Calculated properties

Mg2ZrRh4Ge in P4/mmm | r²SCAN | average volume per atom: 15.0 Å³ per atom
Ti₃AlN₂ MAX phase | r²SCAN+rVV10 | average volume per atom: 11.8 Å³ per atom